TeO2 (Pmc21) by r2SCAN+rVV10 -> theoretical band gap 3.4 eV; vs experiment: TeO2 (amorphous): optical gap = 3.44 eV